Computed values

1. Cs4SnPb3Br12 (I4/m): DFT (LDA) (remark: doubtful: it includes the strain energy of another functional's geometry) energy of mixing from CsPbBr3 and CsSnBr3 in the P4/mbm structure 0.629 meV/atom